* Ir₂BC₃ (Fmm2, #42): GGA-PBEsol (remark: doubtful) VRH Young's modulus 505.4 GPa, polycrystalline Poisson's ratio ν (Hill average) 0.235, polycrystalline longitudinal elastic wave velocity vl 6.612 km s⁻¹